Simulation summary

## Zr3HfO8 (I-42m)
HSE06 results
calculated Eg: 5.83 eV

## In2Ga2AlN5 (I-4m2, no. 119)
HSE06 results
calculated Eg: 1.97 eV

## magnesium boron nitride (Mg3BN3) (P4/mmm, no. 123)
TASK results
calculated Eg: 1.48 eV

## zinc metagermanate (ZnGeO3) (Amm2, no. 38)
HSE06 results
calculated Eg: 3.38 eV

## LaMoN3 (Pmc21, no. 26)
PBEsol results
remark: doubtful: it relaxed to a cell whose proportions differ from the given one's by over 8%
calculated Eg: 0.30 eV

## Mg2Ni3In (R-3m)
HSE06 results
calculated Eg: 0.00 eV

## Mn3Ga2Al (Cmmm), +1.5% shear strain between [010] and [001]
r2SCAN+rVV10 results
calculated Eg: 0.00 eV

## PtO2F2 (P-1, no. 2)
GW (G0W0@r2SCAN) results
calculated Eg: 2.85 eV

## CdHgTeSe (Cm, no. 8), on the lattice of MgHgTeSe
HSE06 results
calculated Eg: 0.66 eV

## SrPb4Se5 (Immm, no. 71)
r2SCAN results
calculated Eg: 1.24 eV

## rutile germanium dioxide, -2.25% biaxial strain in the (110) plane, other dimensions held
OFR2 results
calculated Eg: 2.31 eV
experimental value: unstrained GeO2 (rutile, P42/mnm): band gap 4.68 eV

## CaCuTeF (P4/nmm, no. 129)
HISS+SOC results
calculated Eg: 2.80 eV

## ZnSiN2 (I-42d), +2.4% biaxial strain in the (001) plane, other dimensions held
BEEF-vdW results
calculated Eg: 2.78 eV

## Cu2InGaSe4 (I-4, no. 82)
LDA results
calculated Eg: 1.20 eV

## hafnium monoboride (HfB) (Cmcm, no. 63)
HSE06 results
calculated Eg: 0.00 eV
experimental value: HfB (phase not stated): band gap 0 eV (a metal, no gap)

## Ru2CO (I41/amd)
HSE06 results
calculated Eg: 0.00 eV